Calculated properties

PBEsol predicts that InGaAl2P4 (Cm, No. 8) (-4.5% equibiaxial strain in (001), other strain components zero) has a lowest optical-branch frequency at the BZ center (negative for an imaginary mode) of 46.52 1/cm, a mean clamped-ion dielectric constant of 9.285 and a direction-averaged n(0) of 3.047. r2SCAN predicts that PtPdAgIn (Cmm2) has a calculated VBM–CBM gap of 0.0 eV. PET-MAD-S 1.6+D3(BJ) (machine-learned potential) gives Cu2SnBr6 (R-3) (at 4 GPa) a lowest optical-branch frequency at the BZ center (negative for an imaginary mode) of 35.28 1/cm. r2SCAN+rVV10 predicts that CdBr2 (cadmium dibromide) (P3m1, No. 156) (remark: without LO-TO splitting) has a highest Γ-point phonon frequency of 185 1/cm.